Task: estimate the r²SCAN result for the In–H complex (In_Sn–H_i) in cassiterite (SnO2) (charge 0, C1 symmetry, local vibrational mode: the highest of 3, mainly a stretch of O-H).
Answer: change in harmonic wavenumber upon deuteration at the defect's H site -932.5 cm⁻¹, ν(H)/ν(D) (harmonic, H → D at the defect) 1.374 and harmonic isotopic shift on replacing ¹⁶O with ¹⁸O at a site 0.98 Å from the defect's H -11.0 cm⁻¹

Task: estimate the r²SCAN result for the Sn–H complex (Sn_Si–H_i) in Si (charge -1, C3v symmetry, local vibrational mode: the highest of 2, mainly a stretch of Si-H) (remark: rough, as the stretch pulls hard on its neighbours).
Answer: change in harmonic wavenumber upon deuteration at the defect's H site -395.6 cm⁻¹ and ν(H)/ν(D) (harmonic, H → D at the defect) 1.398

Task: estimate the r²SCAN result for the Ti–O complex (Ti_Zr–O_i) in monoclinic ZrO2 in P21/c, no. 14 (charge +2, C1 symmetry, local vibrational mode: the only one) (remark: its lab check passed, but had no case like this).
Answer: harmonic ¹⁶O → ¹⁸O isotope shift for the defect O atom -23.5 cm⁻¹

Q: What does r²SCAN give for the B–H complex (B_N–H_i) in hexagonal BN (at the measured lattice, charge +1, Cs symmetry, local vibrational mode: the highest of 2, mainly a stretch of B-H)?
A: The change in harmonic wavenumber upon deuteration at the defect's H site is -535.3 cm⁻¹, the ν(H)/ν(D) (harmonic, H → D at the defect) is 1.338 and the ¹¹B→¹⁰B isotope shift of the harmonic frequency for the defect's B atom is 7.7 cm⁻¹.

Q: What does r²SCAN give for the Si–N complex (Si_Hf–N_i) in monoclinic HfO2 in P21/c, no. 14 (charge +1, C1 symmetry, local vibrational mode: the highest of 4) (remark: its lab check passed, but had no case like this)?
A: The isotopic shift in harmonic frequency on replacing the defect's ¹⁴N with ¹⁵N is -18.0 cm⁻¹, the harmonic vibrational frequency shift on substituting ³⁰Si for the defect's ²⁸Si is -1.9 cm⁻¹ and the harmonic isotopic shift on replacing ¹⁶O with ¹⁸O at a site 1.42 Å from the defect's N is -16.6 cm⁻¹.

Task: estimate the r²SCAN result for the C–C complex (C_N–C_Si) in beta-Si3N4 (charge -3, C1 symmetry, local vibrational mode: the 2nd highest of 2 found about its light atoms, in a phonon gap) (remark: its lab check passed, but had no case like this; further local modes may be missing; may lie within the host's longitudinal optical band).
Answer: change in harmonic wavenumber when both of the defect's carbon-12 atoms are replaced by carbon-13 -11.4 cm⁻¹

Q: What does r²SCAN give for the C–H complex (C_O–H_i) in alpha-quartz SiO2 in P3221, no. 154 (charge -1, C1 symmetry, local vibrational mode: the highest of 2, mainly a stretch of C-H)?
A: The change in harmonic wavenumber upon deuteration at the defect's H site is -850.2 cm⁻¹, the ν(H)/ν(D) (harmonic, H → D at the defect) is 1.364 and the change in harmonic wavenumber when the defect's carbon-12 atom is replaced by carbon-13 is -8.9 cm⁻¹.

Task: estimate the r²SCAN result for the Mg–O complex (Mg_Si–O_i) in 4H-SiC (4H polytype, charge 0, Cs symmetry, local vibrational mode: the only one, mainly a stretch of C-O).
Answer: harmonic ¹⁶O → ¹⁸O isotope shift for the defect O atom -31.2 cm⁻¹ and harmonic wavenumber shift on replacing ¹²C with ¹³C at a neighboring site 1.32 Å from the defect O atom -27.7 cm⁻¹

Q: What does r²SCAN give for Sc on Hf's site next to interstitial H in HfZrO4 in Pc (polar orthorhombic phase, Hf and Zr in alternate (001) planes, charge +1, C1 symmetry, local vibrational mode: the 3rd highest of 3, a bend or wag of H across its bond to O) (remark: may lie within the host's longitudinal optical band)?
A: The harmonic isotopic shift on replacing ¹⁶O with ¹⁸O at a site 0.98 Å from the defect's H is -2.3 cm⁻¹.

Q: What does r²SCAN give for the N–H complex (N_O–H_i) in bixbyite Sc2O3 (charge 0, C1 symmetry, local vibrational mode: the highest of 2, mainly a stretch of N-H)?
A: The change in harmonic wavenumber upon deuteration at the defect's H site is -894.5 cm⁻¹, the ν(H)/ν(D) (harmonic, H → D at the defect) is 1.369 and the isotopic shift in harmonic frequency on replacing the defect's ¹⁴N with ¹⁵N is -7.1 cm⁻¹.

Q: What does r²SCAN give for the N–O complex (N_P–O_P) in InP (charge 0, Cs symmetry, local vibrational mode: the 2nd highest of 6)?
A: The isotopic shift in harmonic frequency on replacing the defect's ¹⁴N with ¹⁵N is -14.1 cm⁻¹.

Q: What does r²SCAN give for antisite N on the O sublattice in sinoite (Si2N2O) (charge -1, Cs symmetry, local vibrational mode: the 2nd highest of 2, in a phonon gap) (remark: its lab check passed, but had no case like this; may lie within the host's longitudinal optical band)?
A: The isotopic shift in harmonic frequency on replacing the defect's ¹⁴N with ¹⁵N is -3.8 cm⁻¹.

Task: estimate the r²SCAN result for the Si–vacancy complex (Si_Ga–V_O) in InGaZnO4 in P2/m, no. 10 (Ga and Zn ordered in rows, charge +1, C1 but nearly Cs symmetry, local vibrational mode: the 4th highest of 4, mostly of atoms other than the defect's Si) (remark: its lab check passed, but had no case like this).
Answer: harmonic vibrational frequency shift on substituting ³⁰Si for the defect's ²⁸Si -2.0 cm⁻¹

Task: estimate the r²SCAN result for the In–H complex (In_Ga–H_i) in GaN (charge -1, Cs symmetry, local vibrational mode: the 3rd highest of 3).
Answer: change in harmonic wavenumber upon deuteration at the defect's H site -312.2 cm⁻¹ and ν(H)/ν(D) (harmonic, H → D at the defect) 1.351

Q: What does r²SCAN give for S on Ge's site next to interstitial O in diamond-cubic Ge in Fd-3m (at the measured lattice, charge 0, C1 symmetry, local vibrational mode: the 4th highest of 4)?
A: The harmonic isotope shift for ³²S → ³⁴S at the S atom of the defect is -3.2 cm⁻¹.

Task: estimate the r²SCAN result for the Al–H complex (Al_Si–H_i) in zircon-type HfSiO4 (charge 0, C1 symmetry, local vibrational mode: the 2nd highest of 4, a bend or wag of H across its bond to O) (remark: may lie within the host's longitudinal optical band).
Answer: harmonic isotopic shift on replacing ¹⁶O with ¹⁸O at a site 0.98 Å from the defect's H -2.5 cm⁻¹

Q: What does r²SCAN give for N on O's site next to a vacancy of La in rhombohedral LaAlO3 in R-3c (charge +2, C1 symmetry, local vibrational mode: the 2nd highest of 3 found about its light atoms, an asymmetric O-N-O stretch) (remark: its lab check passed, but had no case like this; the structure may be metastable in r2SCAN; further local modes may be missing)?
A: The isotopic shift in harmonic frequency on replacing the defect's ¹⁴N with ¹⁵N is -22.5 cm⁻¹.

Q: What does r²SCAN give for Ga on In's site next to interstitial H in bixbyite In2O3 in Ia-3 (charge +1, C1 symmetry, local vibrational mode: the 2nd highest of 4, a bend or wag of H across its bond to O)?
A: The change in harmonic wavenumber upon deuteration at the defect's H site is -274.7 cm⁻¹, the ν(H)/ν(D) (harmonic, H → D at the defect) is 1.368 and the harmonic isotopic shift on replacing ¹⁶O with ¹⁸O at a site 0.98 Å from the defect's H is -1.5 cm⁻¹.

Q: What does r²SCAN give for a B interstitial defect in zinc blende SiGe (an ordered alloy, charge +1, C3v symmetry, local vibrational mode: the 2nd highest of 3 found about its light atoms, mostly of atoms other than the defect's B, in a phonon gap) (remark: its lab check passed, but had no case like this; the structure may be metastable in r2SCAN; further local modes may be missing)?
A: The ¹¹B→¹⁰B isotope shift of the harmonic frequency for the defect's B atom is 0.7 cm⁻¹ and the harmonic frequency shift on substituting ³⁰Si for ²⁸Si at a neighboring site 2.02 Å from the defect B atom is -5.0 cm⁻¹.

Task: estimate the r²SCAN result for the Y–H complex (Y_Al–H_i) in corundum (Al2O3) (charge -1, C3 symmetry, local vibrational mode: the highest of 2, an asymmetric Al-H-Y stretch) (remark: rough, as the stretch pulls hard on its neighbours).
Answer: change in harmonic wavenumber upon deuteration at the defect's H site -711.8 cm⁻¹ and ν(H)/ν(D) (harmonic, H → D at the defect) 1.405

Q: What does r²SCAN give for O on As's site next to interstitial H in zinc-blende AlAs in F-43m (charge 0, Cs symmetry, local vibrational mode: the 4th highest of 10 found about its light atoms) (remark: further local modes may be missing)?
A: The harmonic ¹⁶O → ¹⁸O isotope shift for the defect O atom is -21.2 cm⁻¹.